First-principles data

| Compound | Theory | Remark | Result |
|---|---|---|---|
| Sn(100) on Li₂CO₃(001) | r2SCAN+rVV10 | this method failed a lab check: a work of adhesion's change between two substrates | W_sep 0.300 J m-2; work of adhesion Wad (at most 2γ_metal) 0.299 J m-2; θc 120 degrees |
| KCl(100) deposited on ScNiBi(100) | r2SCAN+rVV10 | - | W_sep 0.601 J m-2; minimum interfacial distance 2.57 Å; interface dipole potential -2.47 eV |
| Na₂PtO₂(001) deposited on TiS₃(001), fit 2 | r2SCAN+rVV10 | - | W_sep 0.580 J m-2; minimum interfacial distance 2.91 Å; interface dipole potential -2.20 eV |
| Mg₂Ge(111) deposited on Si(110), fit 3 | r2SCAN+rVV10 | - | W_sep 1.06 J m-2; minimum interfacial distance 2.56 Å; interface dipole potential -2.14 eV |
| Ta₃B₂(111) deposited on BeAl₂O₄(100) | r2SCAN+rVV10 | this method failed a lab check: work of separation | W_sep 3.00 J m-2 |
| R-3m PdCoO2(01-12) on P63/mmc RhTe(10-10) | r2SCAN+rVV10 | - | W_sep 0.812 J m-2; minimum interfacial distance 2.52 Å; contact potential across the interface 0.319 eV |
| tetragonal ZrO₂(100) deposited on SrMg₂As₂(101̄1) | r2SCAN+rVV10 | - | W_sep 0.976 J m-2; minimum interfacial distance 1.94 Å; interface dipole potential -0.130 eV |
| MgPSe₃(0001) deposited on MnO₂(110) | r2SCAN+rVV10 | - | W_sep 0.336 J m-2; minimum interfacial distance 3.09 Å; interface dipole potential -1.06 eV |